r²SCAN gives WSiC2 (R3m, no. 160) a D(E) averaged from about 0.2 eV below to about 0.2 eV above EF of 0.392 states/eV per atom and an average band velocity magnitude at EF of 3.424 10⁵ m/s.
PBE+D3(BJ) predicts that Sn2SSe2Te (P3m1, no. 156) (+1% biaxial strain in the (0001) plane) has a unit-cell parameter a of 3.893 Å, a c of 11.86 Å, a calculated density of 5.923 g/cm³, a ⟨dNN⟩ of 2.750 Å, a minimum distance from S to its nearest neighbors of 2.658 Å and a maximum distance from S to its first-shell neighbors of 2.658 Å.